First-principles data

Sc1 Se8 Zr4 (R-3m), neutral Cᵢ defect, 26 atoms per supercell
functional: r2SCAN
D(E) averaged from about 0.4 eV below to about 0.4 eV above EF: 0.305 states/eV per atom